{"formula": "SnSi2P3", "sg": "P1", "xc": "vdW-DF3-opt1", "energy of mixing ΔE_mix (reference states: SnP and SiP, both in space group R3m) [meV/atom]": 22.72}